DFT results

## sulvanite-type Cu3TaTe4
r2SCAN+rVV10 results
formation enthalpy: -0.29 eV per atom

## Pb7SnTe8 (Fm-3m)
r2SCAN+rVV10 results
formation enthalpy: -0.46 eV per atom

## Cs2RbAl2AsSe3 (P212121)
r2SCAN+rVV10 results
formation enthalpy: -1.20 eV per atom

## Hf6C4S3 (P3m1)
r2SCAN meta-GGA results
formation enthalpy: -1.31 eV per atom